formula & symmetry & system & method & result \\
\hline
ZnC4N2S4O8F12 & P21/c & (100) surface, ending in F over F & r2SCAN+rVV10 & isotropic surface stress f (tensile positive) 0.0 N/m \\
Co5Ge3 & Cmmm & (221) surface, ending in CoGe over Co3Ge & r²SCAN & E_vac − E_F 4.7 eV \\